First-principles data

Crystal; Symmetry; Method; V/N [A^3/atom]
In3GaTe4; I422, tetragonal; MACE-MPA-0 (machine-learned potential); 32.5